DFT results

Compound  Space group  Case  Theory  Remark  Result
NbIr  Pmma  Zn substituting for Ir (site 1 of 2), 1 in 12  hybrid DFT (HSE06)  doubtful: the average over energy may be far from the value at the Fermi level itself, and can even change the other way  near-Fermi-level density of states (DOS, window half-width ≈ 0.4 eV) 0.655 states/eV per atom
Ca3Ag3As2Sb  P-62m  -  PET-OMat-S (machine-learned potential)  -  heat of formation -0.75 eV/atom
Ag$_{3}$PtAu$_{4}$Al$_{8}$  P1  -  PET-OMat-S (machine-learned potential)  -  atomic volume 17.3 Å^3/atom
Ta8Sn  I4/mmm  (110) surface, 13.9 Å film  hybrid DFT (HSE06)  -  near-Fermi-level density of states (DOS, window half-width ≈ 0.2 eV) 0.730 states/eV per atom